C2/m β-Ga$_2$O$_3$ with 4.17% Ta-for-Ga substitution (1.6×10²¹ dopants per cm³), ordered array of neutral impurities, 6 nearest-neighbor O, pure host's r2SCAN lattice, spin-orbit coupling neglected by r²SCAN (remark: the same calculation in HSE06 missed its lab check) → rigid-band blue shift of the absorption edge of the undoped host at the same electron density 1.370 eV, Drude effective mass of the dopant-free host with as many conduction electrons, modelled with rigid bands 0.485 m_e, bare plasma energy for the same number of electrons in the rigid bands of the undoped host 2.12 eV
F-43m GaAs host with germanium incorporated at 3.7% of the arsenic lattice positions (8.1×10²⁰ cm⁻³), periodically repeated neutral dopants, lattice constants fixed at the undoped r2SCAN values, no SOC by r²SCAN (remark: the same calculation in HSE06 missed its lab check) → ΔE$_{BM}$ (pristine host, rigid-band model, equal hole density) 0.471 eV, optical m* (undoped host, RBA, same hole density p) 0.413 m_e, unscreened plasma frequency ħω_p (rigid-band model of the undoped host, same hole density) 1.65 eV